Simulation summary

[GGA-PBEsol] tetragonal Ir3MoTi4 [#139], neutral V_Ti, periodic cell with 32 atoms: electronic density of states near the Fermi level (within about 0.4 eV) = 0.454 states/eV per atom
[r²SCAN] Ti3Si4C7 [R3m]: formation energy per atom = -0.3 eV per atom
[r²SCAN] hexagonal Hg3Sr [#194]: electronic density of states near the Fermi level (within about 0.2 eV) = 0.470 states/eV per atom
[GGA-PBEsol] monoclinic C2Mo5N6Ta6V [#8], two widely spaced dopants (remark: doubtful: the reference from which the result counts may be unsound): pair binding energy (negative = bound) = 0.079 eV
[GGA-PBEsol] tetragonal AlLa5Se8 [#82], Br_Se (site 1 of 2), 1 in every 16 substituted: lattice parameter a = 8.965 angstrom, c lattice constant = 8.945 angstrom, average nearest-neighbor distance at the 9-coordinate dopant site = 3.273 angstrom, ΔV_atom/V_atom = 0.360 %
[GGA-PBEsol] β1-F6K2U, neutral V_F (5-fold site), periodic cell with 27 atoms: maximum host-atom displacement = 0.384 angstrom
[GGA-PBEsol] hexagonal AsC2GaTi4 [#187], (11-20) surface plane, slab thickness = 7.7 Å: electronic density of states near the Fermi level (within about 0.2 eV) = 0.624 states/eV per atom
[HSE] Mn6Ge2P [P-62m], (10-10) surface, 21.9 Å film: total magnetic moment per atom = 2.3 Bohr magnetons per atom
[HSE] AlNTi2 MAX phase, Rh_Al, 25% Rh substitution: electronic density of states near the Fermi level (within about 0.4 eV) = 0.385 states/eV per atom
[optB86b-vdW] Pb4SnSe4Te [Cm], neutral Se-on-Pb antisite (site 3 of 4), 30-atom cell, from the pure elements (remark: doubtful: it includes the strain energy of another functional's geometry): formation energy = 2.5 eV
[DD-r²SCANH] triclinic HfS8TiZr2 [#1], Se_S (site 8 of 8), 1 in every 16 substituted: theoretical width of the largest electronic gap close to EF = 1.282 eV, theoretical occupied-unoccupied gap = 1.282 eV
[HSE] orthorhombic NbO8Ti2V [#44] (remark: doubtful: it includes the strain energy of another functional's geometry): formation energy per atom = -3.0 eV per atom